DFT results

With GGA-PBE, we obtain for K₂WBr₂Cl₄ (I4/mmm) a crystal density of 3.526 g cm⁻³, a mean distance to the closest neighbouring atom of 2.681 Å, a cell parameter a of 7.140 Å, a c of 10.41 Å, a mean nearest-neighbor distance dNN(Cl) of 2.377 Å and a mean nearest-neighbor distance dNN(Br) of 2.552 Å.